Calculated properties

formula & space group & case & functional & remark & result & measured \\
\hline
Ge₂Si₂Ti₃Zr & Pm & pressure: 16 GPa & LDA & - & DOS within ~0.2 eV of EF 0.355 states/eV per atom & - \\
BrFePRb & Cc & uniaxially strained by +3% along [001], zero transverse strain & r2SCAN & doubtful & DOS within ~0.2 eV of EF 0.550 states/eV per atom & - \\
SeV & P6₃/mmc & - & SCAN & not the ground state & DOS within ~0.2 eV of EF 0.248 states/eV per atom; spin polarisation in the vicinity of the Fermi level -14.83 %; largest atomic spin magnetic moment 2.514 μ_B & - \\
Cu₄Si₄SrZr & P4mm & at the lattice parameters of SrZrPd₄Si₄ & PBE & - & DOS within ~0.2 eV of EF 0.292 states/eV per atom & - \\
Pb3C2Ge & I-4m2 & - & PBE & - & DOS within ~0.2 eV of EF 0.249 states/eV per atom & - \\
Ge₆Ni₂Ru & P3̄m1 & at the lattice parameters of RuNi₂Si₆ & WC & - & DOS within ~0.2 eV of EF 0.327 states/eV per atom & - \\
Al₅Ti₃ & P4/mmm & - & PBE & - & DOS within ~0.2 eV of EF 0.673 states/eV per atom & - \\
BaCaCr₂O₆ & P4/mmm & - & PBE & not the ground state & DOS within ~0.2 eV of EF 0.673 states/eV per atom; spin polarisation in the vicinity of the Fermi level 96.92 %; largest atomic spin magnetic moment 1.832 μ_B & - \\
ordered Hf₀.₅Zr₀.₅C & P4/mmm & - & PBE & - & DOS within ~0.2 eV of EF 0.141 states/eV per atom; modulus of rigidity (Hill average) 171.0 GPa; isotropic Young's modulus in the Voigt–Reuss–Hill (VRH) scheme 410.6 GPa; elastic constant C11 450.8 GPa; elastic constant C12 130.5 GPa; elastic constant C13 104.0 GPa & - \\
PbWS2Se2 & P2/m & +0.8% uniaxial strain along [001] & LDA & doubtful & DOS within ~0.2 eV of EF 0.361 states/eV per atom & - \\
CaO₆Ru₂Sr & I4̄2m & under uniaxial strain of -3% in the [110] direction & PBEsol & - & DOS within ~0.2 eV of EF 0.580 states/eV per atom; spin polarisation in the vicinity of the Fermi level -18.34 %; largest atomic spin magnetic moment 0.782 μ_B; strain energy per atom 8.779 meV per atom; axial stress under uniaxial loading (tensile positive) -8.205 GPa & - \\
CN₃Nb₄ & P3̄m1 & biaxial ε∥ = -2.4%, (112̄0) plane & LDA & - & DOS within ~0.2 eV of EF 0.294 states/eV per atom & - \\
ordered Hf₁.₅Zr₁.₅N₂ & Cm & under uniaxial strain of +2% in the [001] direction & PBEsol & - & DOS within ~0.2 eV of EF 0.445 states/eV per atom; strain energy per atom 5.026 meV per atom; axial stress under uniaxial loading (tensile positive) 6.239 GPa & - \\
CoPdRuSi₆ & Imm2 & - & AM05 & - & DOS within ~0.2 eV of EF 0.206 states/eV per atom & - \\
FeMnO₆Sr₂ & P4/mmm & shear strain of +1.5% between the [110] and [001] directions & r2SCAN+rVV10 & - & DOS within ~0.2 eV of EF 0.090 states/eV per atom; spin polarisation in the vicinity of the Fermi level 64.32 %; largest atomic spin magnetic moment 3.278 μ_B & - \\
NbPdS₆Ta & Cm & uniaxially strained by +2.25% along [010], zero transverse strain & vdW-DF2 & - & DOS within ~0.2 eV of EF 0.115 states/eV per atom & - \\
BaPb & Cmcm & biaxial ε∥ = +1.6%, (001) plane & PBEsol & - & DOS within ~0.2 eV of EF 0.454 states/eV per atom; strain energy per atom 3.550 meV per atom; mean in-plane stress σ∥ (positive = tensile) 0.846 GPa & - \\
Ni₃Ta & Fm3̄m & - & revPBE & - & DOS within ~0.2 eV of EF 1.161 states/eV per atom; average Fermi velocity 2.545 10⁵ m/s & - \\
NbSi₆Ta₂ & C222 & - & revTPSS & - & DOS within ~0.2 eV of EF 0.370 states/eV per atom & - \\
rock-salt CdTe & - & - & MS2 & - & DOS within ~0.2 eV of EF 0.401 states/eV per atom; average Fermi velocity 5.407 10⁵ m/s & - \\
SrFeNO2 & P4/mmm & +2% biaxial strain in the (001) plane & r2SCAN & - & DOS within ~0.2 eV of EF 0.441 states/eV per atom; spin polarisation in the vicinity of the Fermi level 30.98 %; largest atomic spin magnetic moment 2.781 μ_B & - \\
Sr2N & R-3m & - & TPSS & - & DOS within ~0.2 eV of EF 0.323 states/eV per atom; average Fermi velocity 4.636 10⁵ m/s & - \\
CaMgNb₂P₄ & P4/mmm & - & WC & doubtful & DOS within ~0.2 eV of EF 0.356 states/eV per atom & - \\
NbO₆Sr₂Ti & P4/mmm & uniaxially strained by +1.6% along [001], zero transverse strain & PBE & - & DOS within ~0.2 eV of EF 0.208 states/eV per atom; strain energy per atom 2.892 meV per atom; axial stress under uniaxial loading (tensile positive) 4.731 GPa & - \\
MoReS₄ & - & freestanding sheet & PBE & - & DOS within ~0.2 eV of EF 0.549 states/eV per atom & - \\
S₃W & Pm3̄m & - & TPSS & - & DOS within ~0.2 eV of EF 0.644 states/eV per atom; average Fermi velocity 5.201 10⁵ m/s; modulus of rigidity (Hill average) 42.52 GPa; isotropic Young's modulus in the Voigt–Reuss–Hill (VRH) scheme 111.7 GPa; elastic constant C11 225.2 GPa; elastic constant C12 37.37 GPa & - \\
BiCu₃InNi₃ & Pm & biaxial ε∥ = -0.5%, (001) plane & PBEsol & - & DOS within ~0.2 eV of EF 0.533 states/eV per atom; strain energy per atom 0.477 meV per atom; mean in-plane stress σ∥ (positive = tensile) -0.962 GPa & - \\
C₃GeSi₃Sn & P3m1 & pressure: 1.5 GPa & r2SCAN+rVV10 & - & DOS within ~0.2 eV of EF 0.190 states/eV per atom & - \\
L12 FeNi₃ & - & - & WC & - & DOS within ~0.2 eV of EF 0.742 states/eV per atom; average Fermi velocity 3.244 10⁵ m/s; spin polarisation in the vicinity of the Fermi level -59.21 %; largest atomic spin magnetic moment 2.845 μ_B & ordered moment 2.97 μB (Cu3Au type (L1_2), for Fe, 298 K, neutron diffraction and magnetization) \\
Au3CuSn4 & C2/m & +2% biaxial strain in the (001) plane & PBEsol & - & DOS within ~0.2 eV of EF 0.337 states/eV per atom; strain energy per atom 5.981 meV per atom; mean in-plane stress σ∥ (positive = tensile) 2.238 GPa & - \\
Co₂RuSi₆ & P3̄m1 & pressure: 5 GPa & rev-vdW-DF2 & - & DOS within ~0.2 eV of EF 0.355 states/eV per atom & - \\
HfTiSi2 & Pmc21 & +1.2% uniaxial strain along [100] & optB88-vdW & - & DOS within ~0.2 eV of EF 0.267 states/eV per atom & - \\